When the reaction Hf(MeCp)2Me2 → C14H19Hf* + H* (by C-H scission; Hf(MeCp)2Me2 = dimethylbis(methylcyclopentadienyl)hafnium) at a full inhibitor layer of butanethiol (bound by BuSH → C4H9S* + ½ H2; 5.7 per nm²) on clean (0001) surface of ruthenium (1.57 nm² surface unit cell, gas-phase pressure of 10 Pa) is calculated with transition-state theory on optB88-vdW//r2SCAN+rVV10 (remark: not checked against measurements; from a constrained structure, not a true saddle; with estimated vibrations), the common logarithm of the forward reaction rate coefficient (per second, from the adsorbed state) at 250 °C is -43.6.
We ran transition-state theory on optB88-vdW//r2SCAN+rVV10 on the reaction [C5H7O2]* + MoF6 → F* + [C5H7O2]MoF5* at a full inhibitor layer of acetylacetone (enol) (bound by Hacac → C5H7O2* + ½ H2; 3.4 per nm²) on clean TiN(100) (1.78 nm² surface unit cell, gas-phase pressure of 10 Pa) (remark: not checked against measurements; each molecule is taken to wait as the bound ion; from a constrained structure, not a true saddle; its electronic state is in doubt; the adsorbed precursor is ionized, so this holds only at about one per cell; with estimated vibrations) and found that its common logarithm of the forward reaction rate coefficient (per second, from the adsorbed state) at 400 °C is -12.4.
We ran transition-state theory on optB88-vdW//r2SCAN+rVV10 on the reaction HfCl4 → HfCl3* + Cl* at a full inhibitor layer of butyl(dimethylamino)dimethylsilane (bound by SiMe2(nBu)(NMe2) → SiC8H20N* + ½ H2; 1.3 per nm²) on clean (111) surface of copper (1.48 nm² surface unit cell, gas-phase pressure of 10 Pa) (remark: not checked against measurements; from a constrained structure, not a true saddle; the top may be a constrained point on the way into the layer; with estimated vibrations) and found that its common logarithm of the forward reaction rate coefficient (per second, from the adsorbed state) at 250 °C is 10.3 and its log10 of the back-reaction rate constant in s⁻¹ at 250 °C is 10.7.
We ran transition-state theory on ωB97M-V//r2SCAN+rVV10 on the reaction O-H* + HfCpCl3 → O-Hf(C5H5)Cl2* + HCl (HfCpCl3 = trichloro(cyclopentadienyl)hafnium) at a full inhibitor layer of aniline (bound by aniline + OH* → C6H6N* + H2O; 4.2 per nm²) on amorphous HfO2 with 6.7 OH per nm² (1.19 nm² cell, gas at 10 Pa) (remark: not checked against measurements; a higher saddle may lie on the way; from a constrained structure, not a true saddle; one patch of a glass that a learned potential made; the products lie above the transition state; with estimated vibrations) and found that its common logarithm of the forward reaction rate coefficient (per second, from the adsorbed state) at 250 °C is -10.9.